DFT results

A surface Hf atom (bonded to 6 O, and to O of the adsorbate; 1.8 Å below the adsorbate-free surface's top heavy atom; one of 2 alike) beside reacted EtCOOH (split into C3H5O2 (on Hf) and H (on O)) on (-111)-oriented monoclinic HfO2 after surface hydroxylation (2.3 × 10¹⁴ terminal and 2.3 × 10¹⁴ bridging OH groups/cm²) (coverage = 0.76/nm2) was studied in HSE06 ΔSCF on r²SCAN+rVV10 geometries (remark: its lab check passed, but had no case like this; its calibration, in a metal, may not carry over; other products may be lower; less sure for a transition metal in a compound), where its EB(Hf 4f7/2) (adsorbate-free surface E_vac = 0, calibrated to one experimental line) equals 21.44 eV.